DFT results

According to DFT-PBEsol, Au1 Ga1 Li2 [#216] (r2SCAN structure) has an areal ballistic conductance for transport normal to the (001) plane of 0.848 ×10¹⁵ S/m², an areal ballistic conductance for transport normal to the (110) plane of 0.824 ×10¹⁵ S/m² and an areal ballistic conductance for transport normal to the (111) plane of 0.838 ×10¹⁵ S/m².
At the DFT-PBEsol level, Cd1 La2 Rh2 [#127] (r2SCAN structure) shows an areal ballistic conductance for transport normal to the (001) plane of 0.376 ×10¹⁵ S/m², an areal ballistic conductance for transport normal to the (100) plane of 0.285 ×10¹⁵ S/m², an areal ballistic conductance for transport normal to the (110) plane of 0.271 ×10¹⁵ S/m², an areal ballistic conductance for transport normal to the (101) plane of 0.360 ×10¹⁵ S/m² and an areal ballistic conductance for transport normal to the (111) plane of 0.349 ×10¹⁵ S/m².
At the DFT-r2SCAN level, niobium indium carbide MAX phase [#194] (r2SCAN structure) shows an areal ballistic conductance for transport normal to the (0001) plane of 0.387 ×10¹⁵ S/m², an areal ballistic conductance for transport normal to the (10-10) plane of 0.554 ×10¹⁵ S/m², an areal ballistic conductance for transport normal to the (11-20) plane of 0.548 ×10¹⁵ S/m² and an areal ballistic conductance for transport normal to the (10-11) plane of 0.551 ×10¹⁵ S/m².
According to DFT-PBEsol, 1T-titanium(IV) selenide (r2SCAN structure) (remark: without dispersion, so weakly bound layers or chains may lie too far apart; it has a gap, or nearly one, in some functional, so may be no metal; the lattice has imaginary phonons at 295 K in one or more functionals) has an areal ballistic conductance for transport normal to the (0001) plane of 0.0537 ×10¹⁵ S/m², an areal ballistic conductance for transport normal to the (10-10) plane of 0.172 ×10¹⁵ S/m², an areal ballistic conductance for transport normal to the (11-20) plane of 0.175 ×10¹⁵ S/m² and an areal ballistic conductance for transport normal to the (10-11) plane of 0.159 ×10¹⁵ S/m².
According to DFT-PBEsol, H2 Li2 Pt1 [#71] (r2SCAN structure, axes a < b < c) has an areal ballistic conductance for transport normal to the (111) plane of 0.363 ×10¹⁵ S/m².
According to DFT-r2SCAN, O1 Ti2 Zr1 [#65] (r2SCAN structure, axes c < a < b) has an areal ballistic conductance for transport normal to the (111) plane of 0.476 ×10¹⁵ S/m².
According to DFT-HSE06, Ge3 Ir2 Lu3 [#63] (r2SCAN structure, axes a < b < c) has an areal ballistic conductance for transport normal to the (111) plane of 0.347 ×10¹⁵ S/m².
At the LAK level, C15 Laves phase BaPd2 [#227] (r2SCAN structure) shows an areal ballistic conductance for transport normal to the (001) plane of 0.125 ×10¹⁵ S/m², an areal ballistic conductance for transport normal to the (110) plane of 0.127 ×10¹⁵ S/m² and an areal ballistic conductance for transport normal to the (111) plane of 0.131 ×10¹⁵ S/m².
According to r2SCAN + SOC, Ge1 Ir1 Y1 [#62] (r2SCAN structure, axes b < a < c) has an areal ballistic conductance for transport normal to the (111) plane of 0.255 ×10¹⁵ S/m².
According to DFT-r2SCAN, In2 La1 Pd1 [#63] (r2SCAN structure, axes a < c < b) has an areal ballistic conductance for transport normal to the (001) plane of 0.408 ×10¹⁵ S/m², an areal ballistic conductance for transport normal to the (100) plane of 0.401 ×10¹⁵ S/m², an areal ballistic conductance for transport normal to the (010) plane of 0.402 ×10¹⁵ S/m², an areal ballistic conductance for transport normal to the (110) plane of 0.416 ×10¹⁵ S/m², an areal ballistic conductance for transport normal to the (101) plane of 0.415 ×10¹⁵ S/m² and an areal ballistic conductance for transport normal to the (011) plane of 0.433 ×10¹⁵ S/m².
According to DFT-PBEsol, rutile PtO2 [P42/mnm] (r2SCAN structure) (remark: it has a gap, or nearly one, in some functional, so may be no metal; the lattice has imaginary phonons at 295 K in one or more functionals) has an areal ballistic conductance for transport normal to the (001) plane of 0.488 ×10¹⁵ S/m², an areal ballistic conductance for transport normal to the (100) plane of 0.430 ×10¹⁵ S/m², an areal ballistic conductance for transport normal to the (110) plane of 0.405 ×10¹⁵ S/m², an areal ballistic conductance for transport normal to the (101) plane of 0.470 ×10¹⁵ S/m² and an areal ballistic conductance for transport normal to the (111) plane of 0.462 ×10¹⁵ S/m².
According to DFT-r2SCAN, CrB-type molybdenum monoboride (r2SCAN structure, axes c < a < b) has an areal ballistic conductance for transport normal to the (001) plane of 1.23 ×10¹⁵ S/m², an areal ballistic conductance for transport normal to the (100) plane of 0.906 ×10¹⁵ S/m², an areal ballistic conductance for transport normal to the (010) plane of 0.974 ×10¹⁵ S/m², an areal ballistic conductance for transport normal to the (110) plane of 0.925 ×10¹⁵ S/m², an areal ballistic conductance for transport normal to the (101) plane of 1.05 ×10¹⁵ S/m² and an areal ballistic conductance for transport normal to the (011) plane of 1.19 ×10¹⁵ S/m².
According to DFT-HSE06, WP2 [Cmc21] (r2SCAN structure, axes a < c < b) has an areal ballistic conductance for transport normal to the (001) plane of 0.174 ×10¹⁵ S/m², an areal ballistic conductance for transport normal to the (100) plane of 0.161 ×10¹⁵ S/m², an areal ballistic conductance for transport normal to the (010) plane of 0.0858 ×10¹⁵ S/m², an areal ballistic conductance for transport normal to the (110) plane of 0.157 ×10¹⁵ S/m², an areal ballistic conductance for transport normal to the (101) plane of 0.161 ×10¹⁵ S/m² and an areal ballistic conductance for transport normal to the (011) plane of 0.168 ×10¹⁵ S/m².
At the r2SCAN + SOC level, CsCl-type LaTl [#221] (r2SCAN structure) shows an areal ballistic conductance for transport normal to the (001) plane of 0.274 ×10¹⁵ S/m², an areal ballistic conductance for transport normal to the (110) plane of 0.284 ×10¹⁵ S/m² and an areal ballistic conductance for transport normal to the (111) plane of 0.273 ×10¹⁵ S/m².
At the r2SCAN + SOC level, Cu4 Ge4 Sc3 [#71] (r2SCAN structure, axes a < b < c) shows an areal ballistic conductance for transport normal to the (111) plane of 0.290 ×10¹⁵ S/m².
According to DFT-PBEsol, As1 Sb3 Zr5 [#193] (r2SCAN structure) has an areal ballistic conductance for transport normal to the (0001) plane of 0.502 ×10¹⁵ S/m², an areal ballistic conductance for transport normal to the (10-10) plane of 0.350 ×10¹⁵ S/m², an areal ballistic conductance for transport normal to the (11-20) plane of 0.353 ×10¹⁵ S/m² and an areal ballistic conductance for transport normal to the (10-11) plane of 0.457 ×10¹⁵ S/m².
At the LAK level, Nb3 Se4 [#176] (r2SCAN structure) shows an areal ballistic conductance for transport normal to the (0001) plane of 0.292 ×10¹⁵ S/m², an areal ballistic conductance for transport normal to the (10-10) plane of 0.0480 ×10¹⁵ S/m², an areal ballistic conductance for transport normal to the (11-20) plane of 0.0476 ×10¹⁵ S/m² and an areal ballistic conductance for transport normal to the (10-11) plane of 0.271 ×10¹⁵ S/m².
According to DFT-HSE06, Ni1 Sn3 Sr1 [#107] (r2SCAN structure) has an areal ballistic conductance for transport normal to the (001) plane of 0.311 ×10¹⁵ S/m², an areal ballistic conductance for transport normal to the (100) plane of 0.397 ×10¹⁵ S/m², an areal ballistic conductance for transport normal to the (110) plane of 0.397 ×10¹⁵ S/m², an areal ballistic conductance for transport normal to the (101) plane of 0.394 ×10¹⁵ S/m² and an areal ballistic conductance for transport normal to the (111) plane of 0.397 ×10¹⁵ S/m².
At the DFT-HSE06 level, NaCl-type yttrium monosulphide (r2SCAN structure) shows an areal ballistic conductance for transport normal to the (001) plane of 0.701 ×10¹⁵ S/m², an areal ballistic conductance for transport normal to the (110) plane of 0.756 ×10¹⁵ S/m² and an areal ballistic conductance for transport normal to the (111) plane of 0.776 ×10¹⁵ S/m².
At the RPBE level, Ag2 Ca1 Ge2 [#139] (remark: not checked against measurements) shows an areal ballistic conductance for transport normal to the (001) plane of 0.576 ×10¹⁵ S/m², an areal ballistic conductance for transport normal to the (100) plane of 0.408 ×10¹⁵ S/m², an areal ballistic conductance for transport normal to the (110) plane of 0.424 ×10¹⁵ S/m², an areal ballistic conductance for transport normal to the (101) plane of 0.438 ×10¹⁵ S/m², an areal ballistic conductance for transport normal to the (111) plane of 0.429 ×10¹⁵ S/m² and an average Sharvin conductance per unit area over all plane orientations of 0.472 ×10¹⁵ S/m².
At the DFT-PBEsol level, Au2 Ca1 [#74] (r2SCAN structure, axes a < b < c) shows an areal ballistic conductance for transport normal to the (001) plane of 0.484 ×10¹⁵ S/m², an areal ballistic conductance for transport normal to the (100) plane of 0.532 ×10¹⁵ S/m², an areal ballistic conductance for transport normal to the (010) plane of 0.381 ×10¹⁵ S/m², an areal ballistic conductance for transport normal to the (110) plane of 0.526 ×10¹⁵ S/m², an areal ballistic conductance for transport normal to the (101) plane of 0.528 ×10¹⁵ S/m² and an areal ballistic conductance for transport normal to the (011) plane of 0.436 ×10¹⁵ S/m².
At the r2SCAN + SOC level, HfBi2 [Pnnm] (r2SCAN structure, axes c < a < b) (remark: without dispersion, so weakly bound layers or chains may lie too far apart) shows an areal ballistic conductance for transport normal to the (001) plane of 0.0936 ×10¹⁵ S/m², an areal ballistic conductance for transport normal to the (100) plane of 0.0602 ×10¹⁵ S/m², an areal ballistic conductance for transport normal to the (010) plane of 0.0969 ×10¹⁵ S/m², an areal ballistic conductance for transport normal to the (110) plane of 0.0707 ×10¹⁵ S/m², an areal ballistic conductance for transport normal to the (101) plane of 0.0913 ×10¹⁵ S/m² and an areal ballistic conductance for transport normal to the (011) plane of 0.0950 ×10¹⁵ S/m².
At the DFT-PBEsol level, Cu1 P2 Y1 [#129] (r2SCAN structure) shows an areal ballistic conductance for transport normal to the (001) plane of 0.103 ×10¹⁵ S/m², an areal ballistic conductance for transport normal to the (100) plane of 0.530 ×10¹⁵ S/m², an areal ballistic conductance for transport normal to the (110) plane of 0.459 ×10¹⁵ S/m², an areal ballistic conductance for transport normal to the (101) plane of 0.496 ×10¹⁵ S/m² and an areal ballistic conductance for transport normal to the (111) plane of 0.444 ×10¹⁵ S/m².
According to DFT-r2SCAN, rock-salt LuBi [Fm-3m] (r2SCAN structure) (remark: without dispersion, so weakly bound layers or chains may lie too far apart) has an areal ballistic conductance for transport normal to the (001) plane of 0.0992 ×10¹⁵ S/m², an areal ballistic conductance for transport normal to the (110) plane of 0.102 ×10¹⁵ S/m² and an areal ballistic conductance for transport normal to the (111) plane of 0.104 ×10¹⁵ S/m².
At the LAK level, Ba1 Sn3 [#194] (r2SCAN structure) shows an areal ballistic conductance for transport normal to the (0001) plane of 0.661 ×10¹⁵ S/m², an areal ballistic conductance for transport normal to the (10-10) plane of 0.192 ×10¹⁵ S/m², an areal ballistic conductance for transport normal to the (11-20) plane of 0.195 ×10¹⁵ S/m² and an areal ballistic conductance for transport normal to the (10-11) plane of 0.524 ×10¹⁵ S/m².
According to r2SCAN + SOC, LaNiZn [P-62m] (r2SCAN structure) has an areal ballistic conductance for transport normal to the (0001) plane of 0.605 ×10¹⁵ S/m², an areal ballistic conductance for transport normal to the (10-10) plane of 0.400 ×10¹⁵ S/m², an areal ballistic conductance for transport normal to the (11-20) plane of 0.400 ×10¹⁵ S/m² and an areal ballistic conductance for transport normal to the (10-11) plane of 0.582 ×10¹⁵ S/m².
According to DFT-r2SCAN, C49 titanium disilicide (r2SCAN structure, axes a < c < b) has an areal ballistic conductance for transport normal to the (111) plane of 0.375 ×10¹⁵ S/m².
According to r2SCAN + SOC, Ca1 In1 Rh1 [#62] (r2SCAN structure, axes b < a < c) has an areal ballistic conductance for transport normal to the (111) plane of 0.517 ×10¹⁵ S/m².
According to DFT-PBEsol, MgNi2Sn [Fm-3m] (r2SCAN structure) has an areal ballistic conductance for transport normal to the (001) plane of 0.911 ×10¹⁵ S/m², an areal ballistic conductance for transport normal to the (110) plane of 0.916 ×10¹⁵ S/m² and an areal ballistic conductance for transport normal to the (111) plane of 0.935 ×10¹⁵ S/m².
According to r2SCAN + SOC, Ge4 Lu3 [#63] (r2SCAN structure, axes a < b < c) has an areal ballistic conductance for transport normal to the (111) plane of 0.306 ×10¹⁵ S/m².
According to DFT-r2SCAN, Ti2Ni2In [P42/mnm] (r2SCAN structure) has an areal ballistic conductance for transport normal to the (001) plane of 0.664 ×10¹⁵ S/m², an areal ballistic conductance for transport normal to the (100) plane of 0.334 ×10¹⁵ S/m², an areal ballistic conductance for transport normal to the (110) plane of 0.307 ×10¹⁵ S/m², an areal ballistic conductance for transport normal to the (101) plane of 0.558 ×10¹⁵ S/m² and an areal ballistic conductance for transport normal to the (111) plane of 0.501 ×10¹⁵ S/m².
According to LAK, Al2 Ni1 Sc1 [#63] (r2SCAN structure, axes a < c < b) has an areal ballistic conductance for transport normal to the (001) plane of 0.350 ×10¹⁵ S/m², an areal ballistic conductance for transport normal to the (100) plane of 0.552 ×10¹⁵ S/m², an areal ballistic conductance for transport normal to the (010) plane of 0.415 ×10¹⁵ S/m², an areal ballistic conductance for transport normal to the (110) plane of 0.559 ×10¹⁵ S/m², an areal ballistic conductance for transport normal to the (101) plane of 0.505 ×10¹⁵ S/m² and an areal ballistic conductance for transport normal to the (011) plane of 0.407 ×10¹⁵ S/m².